Computed values

Q: What does r2SCAN molecular dynamics give for one impact of a neutral 50 eV Ar atom on β-Si$_{3}$N$_{4}$ (0001) face with 6.0 F/nm² plus 6.0 NH/nm² (normal incidence, impact parameter 0.15 Å to H (0.7 Å above the top) and 0.52 Å to N (0.2 Å below the top), slab at 0 K) (remark: one trajectory, not a mean)?
A: The largest recoil energy imparted to any one nitrogen atom of the target is 10.39 eV, the largest recoil energy imparted to any one hydrogen atom of the target is 5.29 eV and the largest recoil energy imparted to any one fluorine atom of the target is 1.81 eV.